*PF$_{3}$ → *PF$_{2}$ + *F over Pt(111) | r2SCAN+rVV10//rev-vdW-DF2 (remark: not checked against measurements) | reaction energy E$_{rxn}$, non-interacting separate adsorbates: 0.95 eV
θ-TaN(0001), with a full layer of NH in the places of the next N, band of the bend of NH bonded to three Ta (mixed with the symmetric Ta-N stretch of NH bonded to three Ta; the 2nd highest in wavenumber of 3 such; 10 modes per cell), 0.9 nm² cell | DFT-PBEsol (remark: not checked against measurements; this method's intensities are noisy here, and weak ones by twofold or more; an idealized termination) | IR band intensity per simulation cell (electric field along the surface normal): 0.0 km/mol
adsorbed Ir(C$_{2}$H$_{4}$)$_{2}$(acac) on iridium (211) carrying 5.5 H adatoms/nm², 1.82 nm² cell, acac: acetylacetonate | optB88-vdW//rev-vdW-DF2 (remark: the same calculation in rev-vdW-DF2 missed its lab check on clean surfaces) | E$_{ads}$ (negative if bound): -1.98 eV
TiO$_{2}$ (anatase, 16 f.u.) with Zn on 1 of the Ti sites and F on 2 of the O sites, minimum-energy configuration among those examined, no residual stress, sp. gr. P$\bar{4}$m2, anatase parent-cell axes (a ≤ b) | PBEsol on r2SCAN+rVV10 geometries (remark: this method missed its lab check) | ε$_{∞}$ along a: 6.35 | relative permittivity at optical frequencies for E ∥ b: 6.35 | optical-frequency dielectric constant for E ∥ c: 6.03
gaseous NaC7H18NSi, the monomer of Na3(C7H18NSi)3 (C7H18NSi has SMILES CC(C)(C)[N-][Si](C)(C)C), from the crystal with space group P-1, 2 formula units per primitive cell, an ordered model of a disordered crystal | rev-vdW-DF2 | dipole moment μ: 6.49 D
amorphous In-Zn oxide (In:Zn = 1:3), O atom (bonded to 2 In and 2 Zn; 3.58 Å from the defect) at an O vacancy holding two H (charge +2; as one H on metal and a hydroxyl; the missing O was bonded to 3 In and 1 Zn; nearest metals Zn at 1.7 Å, In at 2.0 Å, In at 2.6 Å, In at 3.0 Å and In at 3.6 Å) | DFT (r2SCAN) (remark: not checked against measurements; a learned potential made the glass; without the cell's charged background, about 0.2 eV higher per unit of positive charge; with the core hole its sign may differ) | O 1s XPS binding energy shift (initial-state approximation) referenced to the mean of all O sites in the defect-free film: 0.12 eV | change in the atom's initial-state O 1s binding energy on introducing the defect: 0.21 eV
ZrN(100) + 9.5 Br/nm² (adsorbed on the bare surface), removal of one surface atom as ZrBr4(g), 0.84 nm² surface cell | rev-vdW-DF2//r2SCAN+rVV10 (remark: not checked against measurements; an upper bound) | lowest removal energy found among the sites, with any ligands supplied by the surface: 2.75 eV
tetragonal SrTiO$_{3}$, Tc substitutional on Ti, charge +2, spin 1/2, about C1 symmetry, nucleus: Sr with 12 O at 2.65 to 2.87 Å, 3.42 Å from the atom with the most spin | DD-PBE0 on HSE06 geometries (remark: some of the distortion may be the host's own; the isotropic part lacks core polarization) | isotropic hyperfine interaction constant A$_{iso}$ for ⁸⁷Sr: -0.78 MHz | axial hyperfine constant b(⁸⁷Sr) (with A∥ = a + 2b): -0.17 MHz